First-principles data

MACE-MPA-0 (machine-learned potential) run on NbO4Sr2 (I4/mmm, #139), at 20 GPa finished: volume per atom = 13.3 Å3/atom
HSE06 run on BaNi2P2 (I4/mmm, #139), at 3 GPa (remark: without LO-TO splitting) finished: highest phonon wavenumber at q = 0 (without LO–TO splitting) = 350 cm⁻¹
PET-OMat-S (machine-learned potential) run on MgPb2SSnTe3 (Pm, #6) finished: Hill shear modulus = 15.52 GPa, aggregate Young's modulus Y (VRH) = 38.72 GPa, largest normal-mode wavenumber at the simulation cell's Brillouin-zone center = 257.7 cm⁻¹, VRH Poisson's ratio = 0.247, aggregate compressional wave velocity V_P = 2.696 km/s, v_t (polycrystal) = 1.562 km/s
PBEsol run on CsCl-type CoSi (Pm-3m), +1% uniaxial strain along [001], other dimensions held finished: lowest zone-center optical phonon frequency (negative if imaginary) = 273.4 cm⁻¹